First-principles data

[DFT-r2SCAN] amorphous InGaZnO4, Ga atom (bonded to 4 O; 3.71 Å from the defect) at interstitial H (charge +1; as a hydroxyl; nearest metals In at 2.5 Å, In at 2.7 Å, In at 2.7 Å, Ga at 2.7 Å and Ga at 2.8 Å) (remark: such values missed their lab check; a learned potential made the glass): quadrupole coupling C_Q of ⁷¹Ga = 17.0 MHz, field-gradient asymmetry η = 0.55